SnHF3 (P21/c), 119Sn Mössbauer resonance by r2SCAN+rVV10 -> isomer shift against CaSnO3 or SnO2 (Sn) 3.69 mm/s, quadrupole splitting (Sn) 1.91 mm/s, field gradient Vzz (Sn) -23.0 ×10²¹ V/m², field gradient's asymmetry (Sn) 0.02
La5GaSn2 (I4/mcm), 119Sn Mössbauer resonance by r2SCAN meta-GGA -> isomer shift against CaSnO3 or SnO2 (Sn) 1.86 mm/s, quadrupole splitting (Sn) -0.82 mm/s, field gradient Vzz (Sn) 8.80 ×10²¹ V/m², field gradient's asymmetry (Sn) 0.87
half-Heusler ErAuSn (F-43m), 119Sn Mössbauer spectrum by r2SCAN meta-GGA -> isomer shift against CaSnO3 or SnO2 (Sn) 1.70 mm/s, quadrupole splitting (Sn) 0.00 mm/s
RbInSnBr6 (P312), 119Sn Mössbauer spectrum by r2SCAN+rVV10 -> isomer shift against CaSnO3 or SnO2 (Sn) 4.28 mm/s, quadrupole splitting (Sn) -0.12 mm/s, field gradient Vzz (Sn) 1.41 ×10²¹ V/m², field gradient's asymmetry (Sn) 0.00
MnSnGeO5 (C2/c), 119Sn Mössbauer resonance by r2SCAN meta-GGA -> isomer shift against CaSnO3 or SnO2 (Sn) 0.04 mm/s, quadrupole splitting (Sn) 0.81 mm/s, field gradient Vzz (Sn) -9.26 ×10²¹ V/m², field gradient's asymmetry (Sn) 0.60
ZnSnF4 (P-1), 119Sn Mössbauer spectrum by r2SCAN meta-GGA -> isomer shift against CaSnO3 or SnO2 (Sn) 3.83 mm/s, quadrupole splitting (Sn) 1.61 mm/s, field gradient Vzz (Sn) -19.2 ×10²¹ V/m², field gradient's asymmetry (Sn) 0.27
Ru2InSn (P4/mmm), 119Sn Mössbauer resonance by r2SCAN meta-GGA -> isomer shift against CaSnO3 or SnO2 (Sn) 1.19 mm/s, quadrupole splitting (Sn) 0.15 mm/s, field gradient Vzz (Sn) -1.85 ×10²¹ V/m², field gradient's asymmetry (Sn) 0.00
KPuSnF6 (P3), 119Sn Mössbauer resonance by r2SCAN meta-GGA -> isomer shift against CaSnO3 or SnO2 (Sn) 4.15 mm/s, quadrupole splitting (Sn) 0.66 mm/s, field gradient Vzz (Sn) -7.91 ×10²¹ V/m², field gradient's asymmetry (Sn) 0.00
Ca2Rh4SnSb3 (P-4m2), 119Sn Mössbauer resonance by r2SCAN meta-GGA -> isomer shift against CaSnO3 or SnO2 (Sn) 1.64 mm/s, quadrupole splitting (Sn) 1.18 mm/s, field gradient Vzz (Sn) -14.2 ×10²¹ V/m², field gradient's asymmetry (Sn) 0.00
Zn2In2Sn (P2/m), 119Sn Mössbauer resonance by r2SCAN meta-GGA -> isomer shift against CaSnO3 or SnO2 (Sn) 2.56 mm/s, quadrupole splitting (Sn) 1.32 mm/s, field gradient Vzz (Sn) -15.5 ×10²¹ V/m², field gradient's asymmetry (Sn) 0.38
malayaite (CaSnSiO5), 119Sn Mössbauer resonance by r2SCAN meta-GGA -> isomer shift against CaSnO3 or SnO2 (Sn) 0.00 mm/s, quadrupole splitting (Sn) 1.52 mm/s, field gradient Vzz (Sn) -18.3 ×10²¹ V/m², field gradient's asymmetry (Sn) 0.12
Fe2InSnO6 (P1), 119Sn Mössbauer resonance by r2SCAN meta-GGA -> isomer shift against CaSnO3 or SnO2 (Sn) 0.27 mm/s, quadrupole splitting (Sn) -0.23 mm/s, field gradient Vzz (Sn) 2.46 ×10²¹ V/m², field gradient's asymmetry (Sn) 0.95
Sr2Ga5Sn (Cmcm), 119Sn Mössbauer spectrum by r2SCAN meta-GGA -> isomer shift against CaSnO3 or SnO2 (Sn) 1.89 mm/s, quadrupole splitting (Sn) 1.02 mm/s, field gradient Vzz (Sn) -12.1 ×10²¹ V/m², field gradient's asymmetry (Sn) 0.28
Ca6Mg5Sn (Cmmm), 119Sn Mössbauer spectrum by r2SCAN meta-GGA -> isomer shift against CaSnO3 or SnO2 (Sn) 2.02 mm/s, quadrupole splitting (Sn) 0.22 mm/s, field gradient Vzz (Sn) -2.64 ×10²¹ V/m², field gradient's asymmetry (Sn) 0.09
BaNi2SnSb (P4/nmm), 119Sn Mössbauer resonance by r2SCAN meta-GGA -> isomer shift against CaSnO3 or SnO2 (Sn) 1.87 mm/s, quadrupole splitting (Sn) 1.19 mm/s, field gradient Vzz (Sn) -14.4 ×10²¹ V/m², field gradient's asymmetry (Sn) 0.00
Mg3InSn (P21/m), 119Sn Mössbauer resonance by r2SCAN meta-GGA -> isomer shift against CaSnO3 or SnO2 (Sn) 2.50 mm/s, quadrupole splitting (Sn) 0.96 mm/s, field gradient Vzz (Sn) -10.8 ×10²¹ V/m², field gradient's asymmetry (Sn) 0.63
Ag2CdSnS4 (I-42m), 119Sn Mössbauer spectrum by r2SCAN+rVV10 -> isomer shift against CaSnO3 or SnO2 (Sn) 1.41 mm/s, quadrupole splitting (Sn) -0.03 mm/s, field gradient Vzz (Sn) 0.40 ×10²¹ V/m², field gradient's asymmetry (Sn) 0.00
Ac2SnAt2 (R-3m), 119Sn Mössbauer resonance by r2SCAN+rVV10 -> isomer shift against CaSnO3 or SnO2 (Sn) 1.88 mm/s, quadrupole splitting (Sn) -0.06 mm/s, field gradient Vzz (Sn) 0.75 ×10²¹ V/m², field gradient's asymmetry (Sn) 0.00
C8H16O5Sn (C2/c), 119Sn Mössbauer resonance by r2SCAN+rVV10 -> isomer shift against CaSnO3 or SnO2 (Sn) 1.51 mm/s, quadrupole splitting (Sn) 4.72 mm/s, field gradient Vzz (Sn) -56.8 ×10²¹ V/m², field gradient's asymmetry (Sn) 0.12
Fr2SnAs2 (Ibam), 119Sn Mössbauer resonance by r2SCAN+rVV10 -> isomer shift against CaSnO3 or SnO2 (Sn) 1.75 mm/s, quadrupole splitting (Sn) 0.08 mm/s, field gradient Vzz (Sn) -0.89 ×10²¹ V/m², field gradient's asymmetry (Sn) 0.31
Ca2YSnN (P4/mmm), 119Sn Mössbauer resonance by r2SCAN meta-GGA -> isomer shift against CaSnO3 or SnO2 (Sn) 1.67 mm/s, quadrupole splitting (Sn) 0.50 mm/s, field gradient Vzz (Sn) -6.04 ×10²¹ V/m², field gradient's asymmetry (Sn) 0.00
Ca2PbSnCl8 (P2/m), 119Sn Mössbauer resonance by r2SCAN+rVV10 -> isomer shift against CaSnO3 or SnO2 (Sn) 4.42 mm/s, quadrupole splitting (Sn) 0.14 mm/s, field gradient Vzz (Sn) -1.47 ×10²¹ V/m², field gradient's asymmetry (Sn) 0.94
Tl2AgSn3S8 (R3m), 119Sn Mössbauer resonance by r2SCAN+rVV10 -> isomer shift against CaSnO3 or SnO2 (Sn) 1.12 mm/s, quadrupole splitting (Sn) -0.31 mm/s, field gradient Vzz (Sn) 3.76 ×10²¹ V/m², field gradient's asymmetry (Sn) 0.03
Ru2FeSn (Fm-3m), 119Sn Mössbauer spectrum by r2SCAN meta-GGA -> isomer shift against CaSnO3 or SnO2 (Sn) 1.22 mm/s, quadrupole splitting (Sn) 0.00 mm/s
BiCuSnSe3 (P21/m), 119Sn Mössbauer resonance by r2SCAN+rVV10 -> isomer shift against CaSnO3 or SnO2 (Sn) 3.72 mm/s, quadrupole splitting (Sn) -0.23 mm/s, field gradient Vzz (Sn) 2.76 ×10²¹ V/m², field gradient's asymmetry (Sn) 0.11
AgIn6Sn2 (C2/m), 119Sn Mössbauer resonance by r2SCAN meta-GGA -> isomer shift against CaSnO3 or SnO2 (Sn) 2.62 mm/s, quadrupole splitting (Sn) 0.56 mm/s, field gradient Vzz (Sn) -6.74 ×10²¹ V/m², field gradient's asymmetry (Sn) 0.05
BaNiPdSn2 (I-4m2), 119Sn Mössbauer spectrum by r2SCAN meta-GGA -> isomer shift against CaSnO3 or SnO2 (Sn) 1.95 mm/s, quadrupole splitting (Sn) -1.10 mm/s, field gradient Vzz (Sn) 13.2 ×10²¹ V/m², field gradient's asymmetry (Sn) 0.20
Y2Ag3Sn (Fmmm), 119Sn Mössbauer resonance by r2SCAN meta-GGA -> isomer shift against CaSnO3 or SnO2 (Sn) 1.78 mm/s, quadrupole splitting (Sn) -0.67 mm/s, field gradient Vzz (Sn) 8.07 ×10²¹ V/m², field gradient's asymmetry (Sn) 0.22
Y4Ag3Sn (I4/mmm), 119Sn Mössbauer resonance by r2SCAN meta-GGA -> isomer shift against CaSnO3 or SnO2 (Sn) 1.84 mm/s, quadrupole splitting (Sn) 0.18 mm/s, field gradient Vzz (Sn) -2.18 ×10²¹ V/m², field gradient's asymmetry (Sn) 0.00
Mn5SnCl12 (C2/m), 119Sn Mössbauer spectrum by r2SCAN+rVV10 -> isomer shift against CaSnO3 or SnO2 (Sn) 4.41 mm/s, quadrupole splitting (Sn) -0.26 mm/s, field gradient Vzz (Sn) 3.14 ×10²¹ V/m², field gradient's asymmetry (Sn) 0.01
KSn2P2 (R-3m), 119Sn Mössbauer resonance by r2SCAN+rVV10 -> isomer shift against CaSnO3 or SnO2 (Sn) 2.18 mm/s, quadrupole splitting (Sn) 0.46 mm/s, field gradient Vzz (Sn) -5.53 ×10²¹ V/m², field gradient's asymmetry (Sn) 0.00
Sr5Al5Sn (P-6m2), 119Sn Mössbauer resonance by r2SCAN meta-GGA -> isomer shift against CaSnO3 or SnO2 (Sn) 1.93 mm/s, quadrupole splitting (Sn) -0.26 mm/s, field gradient Vzz (Sn) 3.10 ×10²¹ V/m², field gradient's asymmetry (Sn) 0.00